Calculated properties

compound & case & theory & remark & result \\
\hline
gas-phase ligand-exchange reaction NbF5 + SiH2Cl2 → NbHF4 + SiHCl2F & - & transition-state theory with Eckart tunneling on ωB97M-V//ωB97X-D3(BJ) & not checked against measurements & log10 of the fraction of collisions leading to reaction at 100 °C (high-pressure limit) -14.4; log10 of the fraction of collisions leading to reaction at 200 °C (high-pressure limit) -12.5; log10 of the fraction of collisions leading to reaction at 300 °C (high-pressure limit) -11.3; log10 of the fraction of collisions leading to reaction at 400 °C (high-pressure limit) -10.4 \\
gas-phase ligand-exchange reaction Nb(CH3)3Cl2 + Si2H6 → NbH(CH3)3Cl + SiH3SiH2Cl & - & transition-state theory with Eckart tunneling on ωB97M-V//ωB97X-D3(BJ) & not checked against measurements & log10 of the fraction of collisions leading to reaction at 100 °C (high-pressure limit) -19.6; log10 of the fraction of collisions leading to reaction at 200 °C (high-pressure limit) -16.6; log10 of the fraction of collisions leading to reaction at 300 °C (high-pressure limit) -14.5; log10 of the fraction of collisions leading to reaction at 400 °C (high-pressure limit) -13.1 \\
clean W(110) & reaction MoOCl4 → MoOCl3* + Cl* at a full inhibitor layer of bis(dimethylamino)dimethylsilane (bound by SiMe2(NMe2)2 → SiC4H12N* + C2H6N*; 1.3 per nm²), 1.48 nm² cell, gas at 10 Pa & transition-state theory on optB88-vdW//r²SCAN+rVV10 & not checked against measurements; from a constrained structure, not a true saddle; with estimated vibrations & log10 of the reactive sticking coefficient at 400 °C 0.0 \\
hydroxylated m-ZrO2(-111), bridging OH coverage 4.5 nm⁻² & reaction OH* + BuPO3H2 → O2P(OH)Bu* + H2O (BuPO3H2 = butylphosphonic acid), 1.33 nm² cell, gas at 10 Pa & transition-state theory on optB88-vdW//r²SCAN+rVV10 & r2SCAN+rVV10 missed its lab check on sticking probabilities; an upper limit; no saddle was found; with estimated vibrations & log10 of the reactive sticking coefficient at 250 °C 0.0 \\
the gas-phase oxidative addition IrH(CO)3 + H2O → IrH2(OH)(CO)3 & - & transition-state theory with Eckart tunneling on ωB97M-V//ωB97X-D3(BJ) & this method missed its lab check on rates; may be far slower at low pressure & log10 of the fraction of collisions leading to reaction at 100 °C (high-pressure limit) -22.7; log10 of the fraction of collisions leading to reaction at 200 °C (high-pressure limit) -18.9; log10 of the fraction of collisions leading to reaction at 300 °C (high-pressure limit) -16.4; log10 of the fraction of collisions leading to reaction at 400 °C (high-pressure limit) -14.6 \\
amorphous Al2O3 with 7.2 OH per nm² & reaction O-H* + MoOCl4 → O-MoOCl3* + HCl at a full inhibitor layer of acetylacetone (enol) (bound by Hacac + OH* → C5H7O2* + H2O; 3.6 per nm²), 1.11 nm² cell, gas at 10 Pa & transition-state theory on HSE06-D3(BJ)//r²SCAN+rVV10 & not checked against measurements; from a constrained structure, not a true saddle; one patch of a glass that a learned potential made; the slab has a lower form; with estimated vibrations & log10 of the reactive sticking coefficient at 400 °C -13.2 \\
homogeneous gas-phase silylation step ZrCl4 + Si2H6 → Zr(SiH3)Cl3 + SiH3Cl & - & transition-state theory with Eckart tunneling on ωB97M-V//ωB97X-D3(BJ) & not checked against measurements & log10 of the fraction of collisions leading to reaction at 100 °C (high-pressure limit) -25.9; log10 of the fraction of collisions leading to reaction at 200 °C (high-pressure limit) -21.5; log10 of the fraction of collisions leading to reaction at 300 °C (high-pressure limit) -18.6; log10 of the fraction of collisions leading to reaction at 400 °C (high-pressure limit) -16.5 \\
reaction of MoF6 with HCOOH to form Mo(HCOO)F5 and HF in the gas phase & - & transition-state theory with Eckart tunneling on ωB97M-V//ωB97X-D3(BJ) (ωB97X-V for some structures) & this method missed its lab check on rates & log10 of the fraction of collisions leading to reaction at 100 °C (high-pressure limit) -11.1; log10 of the fraction of collisions leading to reaction at 200 °C (high-pressure limit) -9.8; log10 of the fraction of collisions leading to reaction at 300 °C (high-pressure limit) -8.8; log10 of the fraction of collisions leading to reaction at 400 °C (high-pressure limit) -8.2 \\
wurtzite-type CoO(0001) surface with a bridging OH coverage of 5.7 nm⁻² (model of the native oxide of Co) & reaction O-H* + MoO2Cl2 → O-MoO2Cl* + HCl, 1.40 nm² cell, gas at 10 Pa & transition-state theory on rev-vdW-DF2//r²SCAN+rVV10 & this method missed its lab check on sticking probabilities; a lower path may exist; a structure isn't fully relaxed; other bonds change too; this method nearly closes the oxide's gap & log10 of the reactive sticking coefficient at 250 °C 0.0 \\
amorphous MoO3 with 4.1 OH/nm² (model of the native oxide on Mo) & reaction Mo(cht)(CO)3 → Mo(cht)(CO)2* + CO (Mo(cht)(CO)3 = tricarbonyl(cycloheptatriene)molybdenum), 1.46 nm² cell, gas at 10 Pa & transition-state theory on HSE06-D3(BJ)//r²SCAN+rVV10 & r2SCAN+rVV10 missed its lab check on sticking probabilities; an upper limit; from a constrained structure, not a true saddle; one patch of a glass that a learned potential made; with estimated vibrations & log10 of the reactive sticking coefficient at 250 °C -3.2 \\
bare Mo(110) & reaction Mo(C6H6)2 → C12H11Mo* + H* (by C-H scission) at a full inhibitor layer of (dimethylamino)trimethylsilane (bound by SiMe3(NMe2) → SiC5H14N* + ½ H2; 2.0 per nm²), 1.54 nm² cell, gas at 10 Pa & transition-state theory on r²SCAN+rVV10 & not checked against measurements; a structure isn't fully relaxed; an unconfirmed saddle; the inhibitors move aside, over an unknown barrier; with estimated vibrations & log10 of the reactive sticking coefficient at 250 °C -6.2 \\
homogeneous gas-phase silylation step Al(CH3)2Cl + SiH4 → Al(SiH3)(CH3)Cl + CH4 & - & transition-state theory with Eckart tunneling on ωB97M-V//ωB97X-D3(BJ) & not checked against measurements & log10 of the fraction of collisions leading to reaction at 100 °C (high-pressure limit) -24.6; log10 of the fraction of collisions leading to reaction at 200 °C (high-pressure limit) -20.3; log10 of the fraction of collisions leading to reaction at 300 °C (high-pressure limit) -17.4; log10 of the fraction of collisions leading to reaction at 400 °C (high-pressure limit) -15.3 \\